{"compound": "Hf2S3TaTe3", "space_group": "Cm, #8", "system": "nanosheet, thickness 1 layer", "method": "r2SCAN+rVV10", "remark": "doubtful", "electron work function [eV]": 4.72}
{"compound": "Cu2Sb2S5", "system": "sheet", "method": "N12", "electron work function [eV]": 5.75}
{"compound": "Ag3GaMgZn", "space_group": "P21/m, #11", "system": "(100) surface plane, 14.8 Å thick", "method": "WC", "electron work function [eV]": 3.88}
{"compound": "Sr2CaMg3", "system": "(110) film, about 9 Å thick (on the ordered crystal's own axes), with Na for the outermost Ca", "method": "EV93", "electron work function [eV]": 2.56}
{"compound": "AuSc", "space_group": "Pm-3m, #221", "system": "(110) surface plane, 4.7 Å thick", "method": "DFT-r2SCAN", "electron work function [eV]": 3.71}
{"compound": "Rb2TiF5", "space_group": "Immm", "system": "(010) surface, 15.8 Å film", "method": "DFT-PBEsol", "electron work function [eV]": 3.02}
{"compound": "BiSc2Se", "space_group": "R3m, #160", "system": "(11-20) surface plane, 3.9 Å thick", "method": "DFT-r2SCAN", "electron work function [eV]": 4.01}
{"compound": "Au2Mg3Pt", "space_group": "P4/mmm, #123", "system": "(110) surface plane, 6.7 Å thick", "method": "DFT-r2SCAN", "electron work function [eV]": 4.11}
{"compound": "Ca5Pb3", "space_group": "P63/mcm", "system": "(10-11) surface, 5.2 Å film", "method": "DFT-PBEsol", "electron work function [eV]": 3.03}
{"compound": "Ga4SrY", "space_group": "I-4m2, #119", "system": "(100) surface plane, 8.4 Å thick", "method": "DFT-PBEsol", "electron work function [eV]": 3.71}
{"compound": "RhPd3As8", "space_group": "R-3", "system": "(0001) surface, 6.9 Å film", "method": "DFT-HSE06", "remark": "doubtful: the cells may differ in a second way, such as a distortion that only some of them made, so their differences needn't come from the stated change", "electron work function [eV]": 4.91}
{"compound": "Au5LaY4", "space_group": "P4/mmm, #123", "system": "(110) surface plane, 10.0 Å thick", "method": "HISS", "electron work function [eV]": 3.27}
{"compound": "ScZrZn3", "system": "(010) film, about 13 Å thick (on the ordered crystal's own axes), with Mg for the outermost Sc", "method": "vdW-DF-cx", "electron work function [eV]": 3.75}
{"compound": "Ag2Al2Sr", "space_group": "I4/mmm, #139", "system": "(100) surface plane, 4.3 Å thick", "method": "DFT-PBEsol", "electron work function [eV]": 3.41}
{"compound": "CuSbSn", "space_group": "P3m1, #156", "system": "(11-20) surface plane, 4.0 Å thick", "method": "DFT-HSE06", "electron work function [eV]": 5.00}
{"compound": "AlIn8", "system": "slab cut parallel to the (100) plane, t ≈ 10 Å, outermost In atoms replaced with Pb", "method": "GAM", "electron work function [eV]": 3.61}